Computed values

| formula | symmetry | case | method | result |
|---|---|---|---|---|
| Ga2NiCa | #63 | (1 1 0) facet, t_film = 7.4 Å | DFT (r2SCAN) | work function 4.02 eV |
| Sr2OTe | #63 | (1 0 0) facet, t_film = 10.6 Å | hybrid DFT (HSE06) | computed minimum vertical band gap 1.961 eV |